Calculated properties

ferroelectric orthorhombic HfO₂, Si(Hf)–Si(Hf) complex, charge -1, spin 1/2, about C1 symmetry, nucleus: Hf with 7 O at 2.05 to 2.68 Å, 3.24 Å from the atom with the most spin by HSE06 (remark: this charge is never the stable one; the electron may be partly the host's own; the isotropic part lacks core polarization) -> Hf-177 isotropic HFCC 12.3 MHz, axial part (A∥ − A_iso)/2 of the ¹⁷⁷Hf hyperfine tensor 0.81 MHz